Calculations on InAl2PAs2 (I-4m2) (-3% uniaxial strain along [110], other dimensions held) with PBEsol yield a strain energy Es of 7.146 meV/atom and a uniaxial stress σ (positive in tension) of -3.226 GPa. With r²SCAN, we obtain for CN2Ta2Ti (P3m1, trigonal) (with the lattice vectors of TiW2CN2) a DOS within ~0.2 eV of EF of 0.412 states/eV per atom, a near-EF spin polarization of 22.45 % and a maximum spin magnetic moment on a single atom of 0.384 μ_B. Calculations on BaSr3Zn2 (P4mm, tetragonal) (uniaxial strain ∥ [001]: +1%) with r²SCAN+SOC yield a volume per atom of 39.1 Å3/atom. With HISS, we obtain for fcc Cu (ε = +2% along [001], all other strain components zero) a DOS within ~0.2 eV of EF of 0.211 states/eV per atom and a mean magnitude of the group velocity on the Fermi surface of 15.50 10⁵ m/s. Calculations on Ni6SnTa (P4/mmm, tetragonal) (-2% biaxial strain parallel to (110)) with PBEsol yield a lowest ω_opt(Γ) (< 0 if imaginary) of 123.7 cm⁻¹. Calculations on AlSi2Zr2 (C2/c, monoclinic) with PBEsol (remark: without LO-TO splitting) yield a maximum zone-center phonon frequency (no LO-TO splitting) of 441 cm⁻¹. With r²SCAN+rVV10, we obtain for In4SSe2Te (Cm, monoclinic) a CBM effective mass of 0.13 m₀. With PBEsol, we obtain for Ag3CuIn2 (P1, triclinic) a polycrystalline P-wave velocity of 3.732 km/s, a polycrystalline transverse sound velocity of 1.672 km/s and a Debye temperature from elastic constants of 216.7 K.